Computed values

With r2SCAN meta-GGA, we obtain for orthorhombic Sc6MgIn5 (Immm) a formation energy per atom of -0.47 eV per atom.
With r2SCAN meta-GGA, we obtain for Mg3RhIn3 (C2/m) a V/N of 21.0 A^3/atom.
With r²SCAN+rVV10, we obtain for triclinic ordered Sb2Se2.625S0.375 (P-1) a B0 of 26 GPa.
Calculations on monoclinic Hf4ZrMo (C2/m) with r2SCAN meta-GGA yield a plasma energy ħω_p of 3.61 eV, a √⟨v_F²⟩ of 3.11 ×10⁵ m/s, a λ × ρ0 of 12.8 ×10⁻¹⁶ Ω m², an ωp,min of 2.96 eV, a highest plasma frequency ωp in any direction of 4.44 eV and a resistivity–mean free path product along the best axis of 8.74 ×10⁻¹⁶ Ω m².
With r2SCAN meta-GGA, we obtain for orthorhombic KNpO3 (Pnma) an effective mass of electrons of 3.00 m_0.
With r2SCAN meta-GGA, we obtain for orthorhombic Ca3In2Ge3 (Cmcm) a Ca 3d PDOS at EF (states/eV/Ca atom) of 0.24, an In 5s PDOS at EF (states/eV/In atom) of 0.039, an In 5p PDOS at EF (states/eV/In atom) of 0.15, a Ge 4s PDOS at EF (states/eV/Ge atom) of 0.036 and a Ge 4p PDOS at EF (states/eV/Ge atom) of 0.24.
With r2SCAN meta-GGA, we obtain for tetragonal SrIrPtGa2 (P4/nmm) a total DOS at the Fermi energy calculated with SOC of 0.51 per eV per atom.
Calculations on monoclinic LaSbO4 (P2_1/c) with r²SCAN shifted to the HSE06 gap yield a static index of refraction (electronic only) of 1.97, a high-frequency relative permittivity of 3.89, an optical constant n at 589 nm of 2.01, a long-wavelength birefringence of 0.044, a Δn(589 nm) of 0.044 and an Abbe no. of 36.
With r2SCAN meta-GGA, we obtain for hexagonal K3SmSi2O7 (P6_3/mcm) (remark: 4f levels left out) a computed direct band gap of 4.17 eV.
Calculations on triclinic InV3O8 (P1) with r²SCAN+U yield a mean Bader atomic volume of indium of 11.9 Å3, a mean Bader atomic volume of vanadium of 7.2 Å3 and a mean Bader atomic volume of oxygen of 14.1 Å3.
Calculations on tetragonal VFePt6 (P4/mmm) with r2SCAN meta-GGA yield a formation energy per atom of -0.42 eV per atom.
With r2SCAN meta-GGA, we obtain for rhombohedral Ca3Ni6RuB2 (R-3m) a lightness (L*) of 78, an a* coordinate in CIELAB color space of 4, a CIELAB b* of 4 and a C* (CIELAB color) of 6.
Calculations on the 119Sn Mössbauer spectrum of Sr2ScPt4Sn3 (P-4m2) with r2SCAN meta-GGA yield a site-averaged isomer shift δIS (CaSnO3 or SnO2 reference) of 1.61 mm/s.
With r2SCAN meta-GGA, we obtain for triclinic Ca8Al3 (P-1) an average net Bader charge per Ca atom of 1.19 e and an average net Bader charge per Al atom of -3.18 e.
With r2SCAN meta-GGA, we obtain for UAu2Al (Pnma) a magnetic moment per atom of 0.00 μB/atom.
Calculations on tetragonal Ni4RuAl5 (P4/mmm) with r2SCAN meta-GGA yield a formation energy per atom of -0.69 eV per atom.